Calculated properties

At the Boltzmann equation in PET-OMat, on a structure that the potential relaxed and DFT didn't level, Y$_2$Cu$_2$O$_5$ [Pnma, No. 62] (temperature: 300) shows a mean lattice thermal conductivity at 300 K by the Boltzmann equation in a learned potential of 3.21 W/(m K), a lattice thermal conductivity in its best direction at 300 K by the Boltzmann equation in a learned potential of 3.56 W/(m K), a lattice thermal conductivity in its worst direction at 300 K by the Boltzmann equation in a learned potential of 3.03 W/(m K), a ratio of the best direction's lattice thermal conductivity to the worst's at 300 K by the Boltzmann equation in a learned potential of 1.18, a mean lattice thermal conductivity with one isotope of each element at 300 K by the Boltzmann equation in a learned potential of 3.21 W/(m K) and a mean width of the phonons, as a share of their frequency, at 300 K by the Boltzmann equation in a learned potential of 4.61 %.